MnCoAs3 (space group Cmmm)
functional: rev-vdW-DF2
calculated band gap: 0.00 eV

rhombohedral Bi2 Sb6 Sn3 (space group R3m, no. 160)
functional: DFT (LDA)
calculated band gap: 0.00 eV